Calculated properties

Formula; Symmetry; Case; experiment; Theory; Result
pseudowollastonite-type barium germanate; -; -; -; r2SCAN+rVV10; computed energy gap 4.22 eV
Ca3Dy3(BO3)5; P6_3mc; -; -; DFT (PBEsol); volume 10.7 A^3/atom
LaZn2Ga2; I4/mmm; -; -; DFT (r2SCAN); magnetic moment 0.00 μ_B/atom
BaAl2TeI6; P1; compare: mixture; -; DFT (PBEsol); "PBEsol equilibrium volume 42.11 A^3/atom; PBEsol formation energy -0.936 eV per atom"
alpha-trisodium phosphate; P-42_1c; -; cohesive energy = 3550.7 kJ/mol, or 4.6 eV per atom (298 K); DFT (r2SCAN); "crystallographic density D_x 2.69 g/cm³; formation energy with respect to competing phases 33 meV per atom; atomisation energy per atom 4.59 eV per atom"
RbZnSF; P6_3mc; -; -; DFT (r2SCAN); volume 21.9 A^3/atom
Li2Ni6Sn7; P3m1; -; -; DFT (r2SCAN); volume 16.8 A^3/atom
CrNbN2; P6_3/mmc; -; -; DFT (r2SCAN); ΔE_f -1.05 eV per atom
Pd2Te2I; P-3m1; -; -; r2SCAN+rVV10; "transport spin polarisation P_t (negative for minority spin) 0.0 %; root mean square Fermi velocity 5.13 10⁵ m/s; smallest principal plasma frequency 3.54 eV; ρλ figure of merit 14.7 10⁻¹⁶ Ω m²; (ρλ)_min (best transport axis) 12.9 10⁻¹⁶ Ω m²; ρ_0λ along the worst transport axis 20.4 10⁻¹⁶ Ω m²"
YHO (yttrium hydride oxide); Pnma; -; YHO (fcc): optical gap = 3.6 eV (film, direct allowed transitions, approximate value); hybrid DFT (HSE06); computed energy gap 3.97 eV
rocksalt lithium chloride; -; gap: G0W0, wavelength: 157, thickness: 500; -; r2SCAN with independent particles and G0W0's gap, where absorption reaches 1 per μm; threshold energy hν for an absorption coefficient of 1 per micron 9.56 eV
Cs2RbAlF6; Fm-3m; -; -; PBEsol, harmonic; "lowest Γ-point optical phonon frequency (PBEsol, negative if imaginary) 46 1/cm; PBEsol maximum zone-center phonon frequency without the nonanalytic term 546 1/cm; lowest phonon frequency at cell-doubling q-points (PBEsol, negative if imaginary) 46 1/cm; PBEsol frequency of the most unstable phonon mode (negative, or 0 if no mode is unstable) 0 1/cm; highest phonon frequency calculated with PBEsol 605 1/cm; average phonon frequency (PBEsol) 220 1/cm"